DFT results

PBEsol gives AgCuIn (Imma, #74) a mass density of 9.393 g/cm3, a mean nearest-neighbour distance of 2.719 angstrom, a cell parameter a of 5.103 angstrom, a unit-cell parameter b of 5.395 angstrom and an average distance from the In site to its 16 nearest neighbors of 3.103 angstrom.
r²SCAN+rVV10 predicts that Ba₂TiPbO₆ (Amm2, #38) (-3% uniaxial strain along [100]) has an atomic volume of 14.3 Å^3/atom.
r2SCAN predicts that Co3ZnFe8O16 (P-4m2) has a total magnetic moment per atom of 1.10 μB/atom.
PBEsol predicts that Sc₂GaAl₃N₆ (Cm, #8) (-1% uniaxial strain along [001]) has a maximum first-shell bond length around aluminum of 1.981 angstrom and an average Poisson strain of 0.294 %.
PBEsol gives ordered Sn₀.₂₅Ge₀.₇₅ (P6₃mc, #186) (+1% biaxial strain in the (0001) plane, other dimensions held) a minimum optical phonon frequency ω_min at the Γ point (imaginary modes negative) of 38.02 1/cm.
PBEsol+D3(BJ) gives InGa₃TeSe₃ (P3m1, #156) a hole effective mass m_h* harmonically averaged over directions of 0.118 m0.
PBEsol predicts that wurtzite InSb has a bulk modulus of 43 GPa. Measurements on InSb (zincblende, F-43m) find a bulk modulus of 47.4 GPa.
PBEsol predicts that In₂GaAl₂P₅ (R3m, #160) (+3.6% uniaxial strain along [1-100], other dimensions held) has a minimum optical phonon frequency ω_min at the Γ point (imaginary modes negative) of 42.90 1/cm.
SevenNet-0 (machine-learned potential) gives ScZnTlC₂ (P-4m2, #115) an atomic volume of 16.3 Å^3/atom.
PBE+D3(BJ)-ATM gives YOBiS₂ (P4/nmm, #129) an enthalpy of formation of -1.85 eV per atom.
CHGNet 0.3.0 (machine-learned potential) predicts that ZrHfTi₂O₈ (P-1, #2) (+2% biaxial strain in the (001) plane) has a strain energy of 8.347 meV atom⁻¹ and an average in-plane normal stress (+ tensile, − compressive) of 5.627 GPa.
r2SCAN predicts that SrCu₂O₂ (I4₁/amd, #141) (-1% biaxial strain in the (110) plane) has an atomic volume of 14.6 Å^3/atom.
PBE predicts that Na₅Sb₅P₆H₂ (Cm, #8) (+3% shear strain between [100] and [010]) has a CBM effective mass of 0.43 m0.
PBEsol predicts that HgPb₃STe₃ (Pmm2, #25) has a mass density of 8.228 g/cm3, a mean nearest-neighbour distance of 2.869 angstrom, a cell parameter a of 4.490 angstrom, a unit-cell parameter b of 12.05 angstrom, a unit-cell edge length c of 4.612 angstrom and an average distance from the Pb site to its 4 nearest neighbors of 3.123 angstrom.
PBEsol predicts that GaAlO₃ (Cm, #8) (+0.75% biaxial strain in the (001) plane) has a maximum first-shell bond length around oxygen of 2.059 angstrom and a strain perpendicular to the (001) plane of -0.434 %.
PBEsol gives NaZnP (P4/nmm, #129) (+1.5% uniaxial strain along [001]) a minimum optical phonon frequency ω_min at the Γ point (imaginary modes negative) of 109.9 1/cm.